Simulation summary

formula	space group	method	rise of the highest Raman-active line for 1% of linear compression [cm⁻¹]
TcGa₂Sn	P2₁/c	r²SCAN+rVV10	16.9